* Nb3RhIr2 (P4/mmm): DFT (r2SCAN) plasma frequency 7.28 eV, rms Fermi velocity 6.43 ×10⁵ m/s, resistivity times mean free path 6.32 ×10⁻¹⁶ Ω m², lowest plasma frequency 6.76 eV, highest plasma frequency 7.52 eV, resistivity times mean free path along best axis 5.79 ×10⁻¹⁶ Ω m²
* Mg4Pt5Al (P4/mmm): DFT (r2SCAN) plasma frequency 5.86 eV, rms Fermi velocity 8.41 ×10⁵ m/s, resistivity times mean free path 14.0 ×10⁻¹⁶ Ω m², lowest plasma frequency 5.82 eV, highest plasma frequency 5.92 eV, resistivity times mean free path along best axis 13.6 ×10⁻¹⁶ Ω m²
* Y4SiBiSe2 (P2/m): r2SCAN+rVV10 plasma frequency 3.61 eV, rms Fermi velocity 7.20 ×10⁵ m/s, resistivity times mean free path 27.5 ×10⁻¹⁶ Ω m², lowest plasma frequency 3.39 eV, highest plasma frequency 3.76 eV, resistivity times mean free path along best axis 25.9 ×10⁻¹⁶ Ω m²
* Y4PSe3 (Cmmm): DFT (r2SCAN) plasma frequency 3.84 eV, rms Fermi velocity 6.03 ×10⁵ m/s, resistivity times mean free path 21.4 ×10⁻¹⁶ Ω m², lowest plasma frequency 3.49 eV, highest plasma frequency 4.02 eV, resistivity times mean free path along best axis 19.7 ×10⁻¹⁶ Ω m²
* Y3Sc2 (R-3m): DFT (r2SCAN) plasma frequency 2.19 eV, rms Fermi velocity 2.24 ×10⁵ m/s, resistivity times mean free path 24.6 ×10⁻¹⁶ Ω m², lowest plasma frequency 1.31 eV, highest plasma frequency 2.52 eV, resistivity times mean free path along best axis 18.8 ×10⁻¹⁶ Ω m²
* MgRuRh6 (P4/mmm): DFT (r2SCAN) plasma frequency 5.65 eV, rms Fermi velocity 4.47 ×10⁵ m/s, resistivity times mean free path 7.40 ×10⁻¹⁶ Ω m², lowest plasma frequency 4.28 eV, highest plasma frequency 6.23 eV, resistivity times mean free path along best axis 6.15 ×10⁻¹⁶ Ω m²
* Sc4Ru2PdIn (R-3m): DFT (r2SCAN) plasma frequency 3.76 eV, rms Fermi velocity 5.20 ×10⁵ m/s, resistivity times mean free path 19.7 ×10⁻¹⁶ Ω m², lowest plasma frequency 3.58 eV, highest plasma frequency 3.84 eV, resistivity times mean free path along best axis 18.9 ×10⁻¹⁶ Ω m²
* Ta3V8W (P3m1): DFT (r2SCAN) plasma frequency 2.96 eV, rms Fermi velocity 3.10 ×10⁵ m/s, resistivity times mean free path 18.3 ×10⁻¹⁶ Ω m², lowest plasma frequency 2.01 eV, highest plasma frequency 3.33 eV, resistivity times mean free path along best axis 14.3 ×10⁻¹⁶ Ω m²
* Ca3Pt4Ga2 (C2/m): DFT (r2SCAN) plasma frequency 4.17 eV, rms Fermi velocity 5.94 ×10⁵ m/s, resistivity times mean free path 18.4 ×10⁻¹⁶ Ω m², lowest plasma frequency 2.22 eV, highest plasma frequency 5.92 eV, resistivity times mean free path along best axis 10.2 ×10⁻¹⁶ Ω m²
* LaScSi (P4/nmm): DFT (r2SCAN) plasma frequency 2.33 eV, rms Fermi velocity 2.98 ×10⁵ m/s, resistivity times mean free path 30.1 ×10⁻¹⁶ Ω m², lowest plasma frequency 2.30 eV, highest plasma frequency 2.39 eV, resistivity times mean free path along best axis 27.7 ×10⁻¹⁶ Ω m²
* Ba2Pd4Sn3As (P-4m2): DFT (r2SCAN) plasma frequency 3.70 eV, rms Fermi velocity 5.05 ×10⁵ m/s, resistivity times mean free path 19.8 ×10⁻¹⁶ Ω m², lowest plasma frequency 2.26 eV, highest plasma frequency 4.24 eV, resistivity times mean free path along best axis 14.8 ×10⁻¹⁶ Ω m²
* CrRu5Al4 (P4/mmm): DFT (r2SCAN) plasma frequency 5.08 eV, rms Fermi velocity 4.60 ×10⁵ m/s, resistivity times mean free path 10.9 ×10⁻¹⁶ Ω m², lowest plasma frequency 1.82 eV, highest plasma frequency 6.09 eV, resistivity times mean free path along best axis 7.76 ×10⁻¹⁶ Ω m²
* YV2Ir2 (I4/mmm): DFT (r2SCAN) plasma frequency 3.35 eV, rms Fermi velocity 3.91 ×10⁵ m/s, resistivity times mean free path 18.1 ×10⁻¹⁶ Ω m², lowest plasma frequency 2.45 eV, highest plasma frequency 3.72 eV, resistivity times mean free path along best axis 15.0 ×10⁻¹⁶ Ω m²
* Mn3Pd3Pt2 (Cmmm): DFT (r2SCAN) plasma frequency 4.61 eV, rms Fermi velocity 5.46 ×10⁵ m/s, resistivity times mean free path 13.9 ×10⁻¹⁶ Ω m², lowest plasma frequency 4.24 eV, highest plasma frequency 4.98 eV, resistivity times mean free path along best axis 12.1 ×10⁻¹⁶ Ω m²
* YRh7 (Fm-3m): DFT (r2SCAN) plasma frequency 6.67 eV, rms Fermi velocity 5.28 ×10⁵ m/s, resistivity times mean free path 6.21 ×10⁻¹⁶ Ω m²
* Pt3Zn2Al (P-3m1): DFT (r2SCAN) plasma frequency 7.42 eV, rms Fermi velocity 8.76 ×10⁵ m/s, resistivity times mean free path 8.23 ×10⁻¹⁶ Ω m², lowest plasma frequency 7.24 eV, highest plasma frequency 7.51 eV, resistivity times mean free path along best axis 8.03 ×10⁻¹⁶ Ω m²
* Ta2CoP (Amm2): DFT (r2SCAN) plasma frequency 3.24 eV, rms Fermi velocity 2.71 ×10⁵ m/s, resistivity times mean free path 13.7 ×10⁻¹⁶ Ω m², lowest plasma frequency 2.76 eV, highest plasma frequency 3.50 eV, resistivity times mean free path along best axis 11.2 ×10⁻¹⁶ Ω m²
* Ti6Ta2Mo (P-3): DFT (r2SCAN) plasma frequency 2.22 eV, rms Fermi velocity 1.79 ×10⁵ m/s, resistivity times mean free path 20.4 ×10⁻¹⁶ Ω m², lowest plasma frequency 1.89 eV, highest plasma frequency 2.76 eV, resistivity times mean free path along best axis 15.0 ×10⁻¹⁶ Ω m²
* La6SiAs2Te3 (C2/m): r2SCAN+rVV10 plasma frequency 3.30 eV, rms Fermi velocity 5.98 ×10⁵ m/s, resistivity times mean free path 27.8 ×10⁻¹⁶ Ω m², lowest plasma frequency 3.00 eV, highest plasma frequency 3.50 eV, resistivity times mean free path along best axis 25.4 ×10⁻¹⁶ Ω m²
* MgNi2Ga (P4/mmm): DFT (r2SCAN) plasma frequency 6.36 eV, rms Fermi velocity 6.17 ×10⁵ m/s, resistivity times mean free path 7.75 ×10⁻¹⁶ Ω m², lowest plasma frequency 6.06 eV, highest plasma frequency 6.51 eV, resistivity times mean free path along best axis 7.42 ×10⁻¹⁶ Ω m²
* Cr2FeC2 (Cmcm): DFT (r2SCAN) plasma frequency 2.50 eV, rms Fermi velocity 1.88 ×10⁵ m/s, resistivity times mean free path 16.4 ×10⁻¹⁶ Ω m², lowest plasma frequency 1.94 eV, highest plasma frequency 2.76 eV, resistivity times mean free path along best axis 13.1 ×10⁻¹⁶ Ω m²
* ScNi6Ge6 (P6/mmm): DFT (r2SCAN) plasma frequency 2.87 eV, rms Fermi velocity 3.82 ×10⁵ m/s, resistivity times mean free path 25.5 ×10⁻¹⁶ Ω m², lowest plasma frequency 2.20 eV, highest plasma frequency 3.87 eV, resistivity times mean free path along best axis 16.0 ×10⁻¹⁶ Ω m²
* La2Pd3Ga2 (Cmcm): DFT (r2SCAN) plasma frequency 2.86 eV, rms Fermi velocity 3.37 ×10⁵ m/s, resistivity times mean free path 22.4 ×10⁻¹⁶ Ω m², lowest plasma frequency 2.34 eV, highest plasma frequency 3.40 eV, resistivity times mean free path along best axis 16.1 ×10⁻¹⁶ Ω m²
* ordered Mg1.5Zn3.5Au2 (C2/m): DFT (r2SCAN) plasma frequency 6.08 eV, rms Fermi velocity 10.1 ×10⁵ m/s, resistivity times mean free path 14.0 ×10⁻¹⁶ Ω m², lowest plasma frequency 5.17 eV, highest plasma frequency 6.76 eV, resistivity times mean free path along best axis 11.5 ×10⁻¹⁶ Ω m²
* Nb2RuIr5 (Pbam): DFT (r2SCAN) plasma frequency 4.91 eV, rms Fermi velocity 5.31 ×10⁵ m/s, resistivity times mean free path 11.7 ×10⁻¹⁶ Ω m², lowest plasma frequency 4.75 eV, highest plasma frequency 5.06 eV, resistivity times mean free path along best axis 11.0 ×10⁻¹⁶ Ω m²
* Sc3MgAl (Cmcm): DFT (r2SCAN) plasma frequency 2.32 eV, rms Fermi velocity 2.52 ×10⁵ m/s, resistivity times mean free path 24.9 ×10⁻¹⁶ Ω m², lowest plasma frequency 2.20 eV, highest plasma frequency 2.48 eV, resistivity times mean free path along best axis 23.7 ×10⁻¹⁶ Ω m²
* FeNiAs (Pm): DFT (r2SCAN) plasma frequency 1.01 eV, rms Fermi velocity 1.40 ×10⁵ m/s, resistivity times mean free path 75.4 ×10⁻¹⁶ Ω m², lowest plasma frequency 0.88 eV, highest plasma frequency 1.12 eV, resistivity times mean free path along best axis 64.5 ×10⁻¹⁶ Ω m²
* Hf3Ni3PdAs4 (Pm): DFT (r2SCAN) plasma frequency 0.98 eV, rms Fermi velocity 2.63 ×10⁵ m/s, resistivity times mean free path 142 ×10⁻¹⁶ Ω m², lowest plasma frequency 0.79 eV, highest plasma frequency 1.14 eV, resistivity times mean free path along best axis 100 ×10⁻¹⁶ Ω m²
* Mo2PdPt3 (Pmm2): DFT (r2SCAN) plasma frequency 5.54 eV, rms Fermi velocity 5.30 ×10⁵ m/s, resistivity times mean free path 9.12 ×10⁻¹⁶ Ω m², lowest plasma frequency 3.96 eV, highest plasma frequency 7.26 eV, resistivity times mean free path along best axis 5.56 ×10⁻¹⁶ Ω m²
* K2CrPN4 (I-4): DFT (r2SCAN) plasma frequency 0.65 eV, rms Fermi velocity 1.96 ×10⁵ m/s, resistivity times mean free path 244 ×10⁻¹⁶ Ω m², lowest plasma frequency 0.43 eV, highest plasma frequency 0.73 eV, resistivity times mean free path along best axis 201 ×10⁻¹⁶ Ω m²
* ZrNbAl2 (Pnma): DFT (r2SCAN) plasma frequency 3.02 eV, rms Fermi velocity 3.85 ×10⁵ m/s, resistivity times mean free path 21.6 ×10⁻¹⁶ Ω m², lowest plasma frequency 2.22 eV, highest plasma frequency 3.97 eV, resistivity times mean free path along best axis 12.7 ×10⁻¹⁶ Ω m²
* BaPt4In (F-43m): DFT (r2SCAN) plasma frequency 3.73 eV, rms Fermi velocity 5.89 ×10⁵ m/s, resistivity times mean free path 21.3 ×10⁻¹⁶ Ω m²